Computed values

According to r2SCAN+rVV10, Sr5As2P6 [C2/m] has a volume of 27 Å3/atom.
According to DFT-r2SCAN, the (10-11) facet of hexagonal close-packed nickel has a WF of 4.7 eV. Experimentally, Ni (Fm-3m) has a work function of 5.03 eV (Richardson value with A = 1380 A/cm2K2, thermionic emission).
According to DFT-r2SCAN, the (21-30) surface of Nb2Mn3Al [P63/mmc] has a WF of 4.0 eV.
According to DFT-r2SCAN, Y2SiTe [I41/amd] (temperature: 300) has a four-phonon scattering rate of heat-carrying phonons normalized to their total rate at 300 K (Boltzmann equation, r2SCAN functional) of 10.1 %, a cutoff MFP giving half of the total lattice thermal conductivity at 300 K by the BTE with the r2SCAN meta-GGA of 41.4 nm and a r2SCAN isotope effect P = (κ_pure − κ_nat)/κ_nat on the lattice thermal conductivity at 300 K of 2.7 %.